1. Ba4CaMnSi8B4O28 (Fmm2): PBE0 calculated Eg 6.04 eV
2. CuHg₂InTe₄ (No. 31): HSE calculated Eg 0.49 eV